First-principles data

compound  symmetry  system  theory  remark  result
Mo3Ta5  C2/m  -  PBEsol  -  bulk elastic modulus 233 GPa
Pt2CoFe9  P4/mmm  Zn at the Fe position (site 1 of 4), 1 out of 18  PET-OMat-S (machine-learned potential)  -  substitution energy E_sub -0.17 eV
In4AuCu3AgPd3  P3m1  -  PBEsol  -  DOS within ~0.4 eV of E_F 0.325 states/eV per atom
Pt2MnO6  P-31m  -  TASK  -  harmonic average of the effective mass of holes over crystal directions 2.325 m_e; largest on-site spin moment 3.283 μB
PtPdGe  P63mc  Al at the Ge position, 1 out of 12  optPBE-vdW  doubtful: it includes the strain energy of another functional's geometry  substitution energy E_sub -1.15 eV
Al5Ag3(1 1 0)  P4/mmm  thickness t = 10.1 Å  MVS  -  DOS within ~0.2 eV of E_F 0.336 states/eV per atom
TlLi2AsSeS3  Cm  -  PBEsol  -  average volume per atom 22.3 Å³ per atom
Ir3Al4  R-3m  neutral Al vacancy (11-fold site), 28-atom cell, Al-rich  rev-vdW-DF2  doubtful: it includes the strain energy of another functional's geometry  defect formation energy 3.66 eV